## Mn2NaRb3O8 [P-3m1]
DFT-HSE06 results
computed bandgap: 1.84 eV

## Eu5O10Se2I3 [C2/m]
DFT-HSE06 results
computed bandgap: 0.59 eV

## Zn3Mn3As4O16 [P21/c]
DFT-HSE06 results
computed bandgap: 3.19 eV

## Ga5CuY [P4/mmm]
DFT-r2SCAN results
computed bandgap: 0.00 eV